DFT results

Compound	Symmetry	Case	Functional	Remark	Seebeck coefficient α for a doping density of 1e+18/cm³ at 900 K [μV/K]	Seebeck coefficient α for a doping density of 1e+19/cm³ at 900 K [μV/K]	Seebeck coefficient α for a doping density of 1e+20/cm³ at 900 K [μV/K]	Seebeck coefficient α for a doping density of 1e+21/cm³ at 900 K [μV/K]
Y$_2$CF$_2$	P-3m1, No. 164	n-type carriers	HSE06 with spin–orbit coupling	-	-681	-483	-288	-120
YInS3	P21/m	electrons	HSE06 with spin–orbit coupling	-	-624	-427	-236	-91
SrVAsO6	P-31c	electrons	r2SCAN with spin–orbit coupling	-	-709	-511	-313	-120
ZnSrPF	P4/nmm, No. 129	mobile holes (h⁺)	r2SCAN with spin–orbit coupling	The undoped crystal's own electrons and holes change the coefficient by 10 μV/K or more up to 10¹⁸ per cm³ at 900 K, and the second set's often at heavier doping and lower temperature too. Those values hang on the gap, and on giving electrons and holes the same relaxation time. r2SCAN usually makes a gap too narrow. HSE06 gives these bands a gap of 1.69 eV	702	522	323	125
YBi(PO4)2	I-4m2	electrons	r2SCAN with spin–orbit coupling	-	-771	-573	-375	-184
Ba3CaSb2O9	C2/c	holes	r2SCAN with spin–orbit coupling	The holes are so heavy that they may hop rather than move in bands, which the calculation assumes	865	667	469	273
ZrBa$_6$O$_8$	Fm-3m, No. 225	n-type carriers	r2SCAN with spin–orbit coupling	-	-682	-485	-298	-147
SrZnC$_2$O$_6$	R-3, No. 148	mobile holes (h⁺)	r2SCAN with spin–orbit coupling	-	859	660	462	265